DFT results

| Crystal | System | Theory | Remark | Co 2p3/2 binding energy (referenced to the Fermi level, calibrated to one measured line) [eV] |
|---|---|---|---|---|
| uncovered (111) face of CoSi₂ with a terminal silicon–cobalt–silicon trilayer | surface Co atom (bonded to 7 Si, and to Ga of the adsorbate; 0.5 Å below the adsorbate-free surface's top heavy atom) beside intact adsorbed GaCl3, adsorption density 0.91 nm⁻² | PBEsol ΔSCF on r2SCAN+rVV10 geometries | its lab check passed, but had no case like this; partly dissociated, with a bond stretched by over 18%; its calibration, in a metal, may not carry over; at best metastable, as a reacted form is lower | 778.69 |
| bare (0001)-oriented cobalt surface | surface Co atom (bonded to 9 Co, and to Cl of the adsorbate; 0.1 Å above the adsorbate-free surface's top heavy atom; one of 9 alike) beside reacted PCl3 (split into P (on Co) and 3 × Cl (on Co)), adsorption density 1.19 nm⁻² | RPBE ΔSCF on r2SCAN+rVV10 geometries | its lab check passed, but had no case like this; its calibration, in a metal, may not carry over; other products may be lower; about the mean of a spin-split line | 778.10 |